Computed values

[PET-OMAD-S (machine-learned potential)] BiAu3S4 (I-42m, tetragonal): volume = 24 Å³/atom
[GGA-PBEsol] Ga4AlN5 (I-4m2) (remark: without LO-TO splitting): highest zone-center phonon frequency = 760 cm-1
[AM05] In2S2Te (I41md, tetragonal): volume = 32 Å³/atom
[r²SCAN] Sn6NiCoRe4 (Immm, orthorhombic) (remark: doubtful: the cell and its end members may not have kept one structure): energy of mixing from Re2CoSn3 and Re2NiSn3 in the Cmmm structure = -7.594 meV/atom
[WC] AgSr2O2I (R-3m, rhombohedral) (remark: doubtful: it includes the strain energy of another functional's geometry): formation energy = -2.1 eV/atom
[PBEsol+SOC] Co2ReTi3 (P4/mmm, tetragonal): density of states within about 0.2 eV of the Fermi level = 0.730 states/eV per atom
[GFN1-xTB (tight binding)] In2AlP2As (P3m1), -1.5% biaxial strain in the (0001) plane: energy relative to the unstrained cell = 4.201 meV/atom, mean in-plane stress, positive in tension = -1.848 GPa
[r²SCAN+D3(BJ)] SbScSe2Te (Cm): mean electron effective mass = 0.61 m_e